clean Cu(100) single-crystal surface, ordered monolayer of the carboxylic acid C12H24O2 (R-COOH → RCOO* + ½ H2, R = undecyl), coverage 3.94 molecules nm⁻², 1 per surface cell
functional: r2SCAN+rVV10 on rev-vdW-DF2 geometries
remark: this kind of calculation missed its lab check; such changes were mostly too negative
work function shift ΔΦ on coating: -0.89 eV